Within PBE+D3(BJ), a neutral S vacancy (site 3 of 4) in WMoS4 in R3m (24-atom cell, from the pure elements) is found to have a formation energy of 3.49 eV.